{"formula": "trigonal LiCdGaF6", "sg": "P-31c", "xc": "DFT (r2SCAN)", "volume [Å^3/atom]": 11}